NbMnZn2O6 (P1, #1) | r2SCAN | K_0: 169 GPa
InNi3 (I4/mmm, #139) | PET-OMat-S (machine-learned potential) | K_0: 156 GPa